Simulation summary

formula & symmetry & system & method & remark & result \\
\hline
ThBaSb$_{2}$ & R-3m & - & hybrid DFT (HSE06) & doubtful: it includes the strain energy of another functional's geometry & enthalpy of formation -1.23 eV atom⁻¹ \\
NiSr$_{2}$Ge & R3m & (11-20) facet, slab thickness = 10.5 Å & DFT-PBEsol & - & work function 2.88 eV \\